SevenNet-0 (machine-learned potential) run on tetragonal AlBS₄Zn (space group I-4) finished: K0 = 56 GPa
DFT (PBEsol) run on monoclinic ordered YTa₀.₅Nb₀.₅O₄ (space group C2) finished: K0 = 160 GPa
PET-OMAD-S (machine-learned potential) run on orthorhombic BaF₂ (space group Pnma) finished: K0 = 56 GPa [experimental value: bulk modulus 51 GPa (PbCl2 type)]
MACE-MPA-0+D3(BJ) (machine-learned potential) run on monoclinic AgGa₂NaS₂Te₂ (space group C2) finished: K0 = 35 GPa